Computed values

According to r2SCAN+rVV10, (2,4-dimethylpentadienyl)(ethylcyclopentadienyl)ruthenium adsorbed on a full inhibitor layer of bis(dimethylamino)dimethylsilane (bound by SiMe2(NMe2)2 + H* → SiC4H12N* + C2H7N; 2.1 per nm²) on amorphous SiO2 with 4.1 OH/nm² (slab cell with a surface area of 1.45 nm²) (remark: one patch of a glass that a learned potential made; the slab has a lower form) has a minimum H(molecule)–Si(surface) distance of 3.07 Å, a height of the precursor's Ru relative to the undisturbed layer's topmost non-H atom of 1.3 Å and a net molecular charge in the adsorbed state (Bader partitioning) of 0.00 e. According to r2SCAN+rVV10, Te on S's site in free-standing monolayer 1T-ZrS2 (remark: such values missed their lab check) has a charge-state transition level (+2/0) referenced to the VBM of 0.01 eV, a charge-state transition level (+2/0) under the CBM of 1.53 eV and a position of the +2/0 defect transition level relative to E_vac of -6.79 eV. According to RPBE on rescaled rev-vdW-DF2 geometries, Zn_Al in RuAl(100) (Al-terminated, top-plane site) (remark: the same calculation in rev-vdW-DF2 missed its lab check on pure metals) has an energy to replace one aluminum atom with zinc using the elemental solids as reservoirs of 0.64 eV and an energy change on moving the impurity to this site from an equivalent site 5.8 Å below the surface of -1.07 eV. At the PBEsol level, rutile TiO2 with 1 Ca_Ti and 2 H_i per 8-f.u. cell (lowest-energy config. found, zero-stress cell, s.g. Cm, ideal-rutile axes a ≤ b, monodomain, const. strain, 0 K) (remark: the same calculation in r2SCAN+rVV10 missed its lab check; undoped rutile TiO2 comes out much too soft) shows a lowest principal value of the static dielectric constant κ of 29.0, a principal static dielectric constant ε2 (ε1 ≤ ε2 ≤ ε3) of 52.5 and a largest principal static dielectric constant of 111. According to r2SCAN+rVV10, one N2 molecule in hybrid organosilica glass (SiCOH) with CH2 substituted for one in four bridging oxygens (simulation cell Si32C16O48H32) (at one supercell's bottleneck, ringed by 7 Si and 7 O atoms and centred 2.47 Å from the nearest atom of the empty host, with a closest N–O contact of 2.69 Å) (remark: the glass is a bond-switching model) has a length of the activated jump of 5.8 Å, a Δr_max of the glass atoms (initial to final state of the jump) of 0.5 Å, an ETS − E(shallower site) for that single hop at coarser settings of 0.56 eV and a saddle-point energy of that single hop relative to its lower-energy endpoint (lower-precision settings) of 0.65 eV. According to r2SCAN+rVV10, pseudomorphic Re on bare cubic TaN(100) (3 monolayers) (remark: includes a change of the substrate itself; a soft, vacancy-free slab, unlike the real crystal; the slab's layers can slide, which moves energies by 0.2 eV) has a vacuum level relative to the Fermi level of 4.37 eV, a min. distance, first deposited layer to substrate nitrogen atoms of 2.12 Å, a q_Bader per atom (first layer) of -0.18 e, a magnitude of the Hirshfeld spin population N↑ − N↓ per atom in the top layer of 0.00 μB and an Ed − EF of the surface layer of -1.02 eV. According to r2SCAN + a Boltzmann size-effect model, hexagonal palladium silicide (single-crystalline, (10-11) top surface, I ∥ [-12-10], specularity parameter p = 0 at all surfaces) (remark: not checked against measurements; its bulk resistivity comes from a calculation that missed its lab check; the phonons aren't converged) has a 295 K resistivity of a square nanowire, 5 nm × 5 nm cross-section of 71.5 μΩ-cm, a 295 K resistivity of a square nanowire, 10 nm × 10 nm cross-section of 47.7 μΩ-cm and a 295 K resistivity of a square nanowire, 20 nm × 20 nm cross-section of 35.7 μΩ-cm. At the r2SCAN-D4//ωB97X-D3(BJ) level, the gas-phase dissociative ionization e⁻ + PH2(vinyl) → PH2 + C2H3⁺ + 2 e⁻ (remark: not checked against measurements) shows a thermodynamic threshold (T = 0 K) of 11.91 eV. According to r2SCAN+rVV10, In on free-standing divacancy graphene (as adsorbed) (remark: this method missed its lab check) has a d⊥ from the sheet mid-plane of 2.17 Å. According to harmonic transition-state theory on RPBE//rev-vdW-DF2, the reaction SiN(CH3)2* + H* → HN(CH3)2* + Si* on Si-terminated C54-TiSi2(111) (remark: the surface itself rearranges; the saddle is only one stage's, and another may be higher; DFT didn't follow the whole path) has a log10 of the backward rate constant in site⁻¹ s⁻¹ at 300 °C and unit coverages of 3.9. At the r2SCAN+rVV10 level, the reaction 1/2 H2(g) → H(surface) on bare Al(100) following hydrogen adsorption, 25.1 × 10¹⁴ cm⁻² H added (A = 1.27 nm² per surface cell) (remark: this method missed its lab check; a rebuilt layer, which a real surface needn't reach) shows a ΔEr averaged over coverage from 0 to this value of -0.02 eV and an average reaction energy from 18.9 per nm² to this coverage of 0.05 eV. At the r²SCAN level, Mn at an interstitial site in zinc-blende Si0.5Ge0.5 (F-43m, cubic) (ordered alloy, total magnetic moment 4 μB for q = +1 and 3 μB for q = 0) (remark: the spin is unsure; such energies were too low in their lab check) shows an Eem^vert (e⁻ capture, initial q = +1) of 0.19 eV, a vertical absorption energy for exciting an electron from the defect at charge 0 to the conduction band of 0.36 eV, an Eem^vert (h⁺ capture, initial q = 0) of 0.41 eV and a vertical optical transition energy for hole ionization at q = +1 of 0.58 eV. According to RPBE on rescaled r2SCAN geometries, cleavage along the (001) plane of tungsten disilicide (I4/mmm, tetragonal) (C11b crystal, decohesion between two silicon planes initially 1.32 Å apart) (remark: not checked against measurements) has a relaxed work of separation W_sep in the 1×1 surface cell (both surfaces combined) of 4.70 J/m2, a sum of the unrelaxed surface energies of the two cleavage faces (γ1 + γ2) of 4.76 J/m2 and a rigid-block cohesive strength estimated at the separation of maximum traction in r2SCAN of 34.3 GPa. At the RPBE//r2SCAN+rVV10 level, the reaction SiH2Cl2(g) → SiH2Cl* + Cl* (dissociative adsorption) at two top atoms that surface each other across a trough (bare Si and bare Si) on otherwise H-passivated Si(110) surface (lateral cell area of 1.25 nm²) (remark: r2SCAN+rVV10 missed its lab check on barriers; a lower path may exist) shows a surface reaction barrier from the adsorbed reactant, E_act of 0.44 eV, an ETS relative to separated reactants of 0.60 eV, a ΔE‡_rev of 2.13 eV and an overall kinetic barrier (largest cumulative energy climb between any state and a later one) of 0.60 eV. At the DD-r2SCAN level, Al-site Sb in alpha-aluminium oxide (R-3c, rhombohedral) (minimum-energy configuration at every charge state) (remark: the supercell may bias an open shell's anisotropy; not checked against measurements) shows a slope of defect formation energy vs. (001) biaxial tensile strain, charge state -1, Fermi level at VBM of -690 meV/% and a strain derivative of the defect formation energy under uniaxial tension along [100], charge state -1, Fermi level at the VBM of -243 meV/%. According to HSE06 ΔSCF on r2SCAN geometries, a Zn atom (neighbours O at 1.86, 1.90 and 1.96 Å; nearest metal Zn at 2.72 Å; 2.11 Å from the defect) at an O vacancy (charge +2; the missing O was bonded to 2 In and 2 Zn; nearest metals Zn at 2.1 Å, In at 2.1 Å, In at 2.5 Å, Zn at 2.7 Å and Zn at 3.3 Å) in amorphous oxide with a metal composition of In:Ga:Zn = 1:1:2 (remark: not checked against measurements; a learned potential made the glass; without the cell's charged background, about 0.2 eV higher per unit of positive charge) has a XPS chemical shift ΔEb of the Zn 2p level relative to its mean in the defect-free film of 1.03 eV.